Within r2SCAN, fluorite-type nickel disilicide is found to have a magnetization M of 0.0 Bohr magnetons per atom.
Heusler AlHfRu2 was studied in linear response in PBEsol, where its electron-phonon coupling constant λ equals 0.41.
Within HSE06 with spin-orbit coupling, cubic AuSrN (space group F-43m, cubic) is found to have an energy gap Eg from HSE06 with spin-orbit interaction of 0.24 eV, an E_inv (HSE06, negative for inverted bands) of -1.98 eV and a topologically nontrivial band gap calculated with HSE06 of 0.24 eV.
monoclinic LuPb2SbO6 (space group C2/c, monoclinic) was studied in r2SCAN, where its formation energy equals -2.1 eV per atom.
orthorhombic AlTcTh (space group Imma, orthorhombic) was studied in r2SCAN+rVV10, where its mass density equals 10.03 g cm⁻³, its energy above the convex hull of competing phases equals 46 meV/atom, its cohesive energy equals 5.96 eV per atom and its D(EF) equals 0.80 per eV per atom.
Within r2SCAN, tetragonal CaBa2F6 (space group I4/mmm, tetragonal) is found to have a formation energy of -4.1 eV per atom.
tetragonal Al2Zn2Ca (space group I4/mmm, tetragonal) was studied in PBEsol, where its intrinsic resistivity at 300 K equals 8 μΩ cm.
orthorhombic LaN (lanthanum nitride) (space group Cmcm, orthorhombic) was studied in r2SCAN, of the electrons alone, at long wavelengths, where its refractive index n equals 2.873 and its birefringence magnitude equals 0.277.
CaHo3Ni4B16 (space group I-4m2) was studied in PBEsol, where its G-modulus equals 142 GPa and its elastic modulus (E) equals 343 GPa.
Within r2SCAN+rVV10, monoclinic ClO2F7 (space group C2, monoclinic) is found to have a magnetization M of 0.0 Bohr magnetons per atom.
Within HSE06, orthorhombic CsClF2 (space group Pnma, orthorhombic) is found to have a static k value of 8.
Within r2SCAN, orthorhombic BaLi2Si (space group Pmmn, orthorhombic) is found to have a formation energy of -0.3 eV per atom.